First-principles data

Compound & System & Theory & Remark & C 1s core-level binding energy (CLBE, Fermi-level reference, aligned to one measured peak) [eV] \\
\hline
bare Mo(110) slab & C atom (in CH3; bonded to 3 H, and to 3 Mo of the surface; one of 2 alike) of reacted GaMe3 (split into CH3Ga (on Mo) and 2 × CH3 (on Mo)), coverage 0.89 per nm² & r2SCAN ΔSCF on r2SCAN+rVV10 geometries & its lab check passed, but had no case like this; other products may be lower & 284.12 \\